Computed values

[ωB97M-V//ωB97X-D3(BJ)] gaseous HNO3, name: nitric acid: O 2p share of the extra electron's orbital in the much stretched anion = 59 %, N 2p share of the extra electron's orbital in the much stretched anion = 22 %, N 2s share of the extra electron's orbital in the much stretched anion = 14 %, share of the extra electron's orbital in the much stretched anion that lies outside the free atoms' occupied shells = 5 %, root-mean-square radius of the extra electron's orbital in the much stretched anion = 1.4 Å